Computed values

[r2SCAN meta-GGA] hexagonal V4GeSiC2 (space group P-6m2): G = 118 GPa, elastic modulus = 297 GPa, Poisson's ratio σ = 0.26, volumetric mass density = 5.95 g/cm^3, B = 208 GPa, universal anisotropy factor A_U = 0.76